First-principles data

When the etch step (*O)Si(OH)3 + H2O(g) → *OH + Si(OH)4(g) (H2O breaking the last Si-O back bond, with a neighbouring group of the surface as the proton's relay; once the site has reacted with 2 H2O) on α-cristobalite SiO$_2$(101) at a single-silanol coverage of 4.9 groups/nm² (lateral cell size: 1.63 nm²) is calculated with rev-vdW-DF2//r²SCAN+rVV10 (remark: not checked against measurements), the adsorption energy of the pre-reaction complex (negative if exothermic) is -0.71 eV, the ΔE$_{rxn}$ with reactants and products at infinite separation is 0.71 eV, the ΔE$_{rxn}$ (separated reactants → separated products, best site found) is 0.61 eV, the reaction energy from separated reactants to adsorbed products is -0.43 eV and the energy required to desorb the volatile reaction product is 1.15 eV.

When the etch step (*Si)SiH2F + H2O(g) → *SiH + SiH2F(OH)(g) (H2O breaking the last Si-Si back bond) on H-covered Si(111) with one adatom bound to each topmost Si (lateral cell size: 1.15 nm²) is calculated with rev-vdW-DF2//r²SCAN+rVV10 (remark: not checked against measurements), the adsorption energy of the pre-reaction complex (negative if exothermic) is -0.20 eV, the ΔE$_{rxn}$ with reactants and products at infinite separation is -0.75 eV, the reaction energy from separated reactants to adsorbed products is -0.95 eV and the energy required to desorb the volatile reaction product is 0.20 eV.